Computed values

| Formula | Symmetry | Method | N(E) within ~0.2 eV of E_F [states/eV per atom] |
|---|---|---|---|
| TaNbC2 | No. 141 | vdW-DF | 0.350 |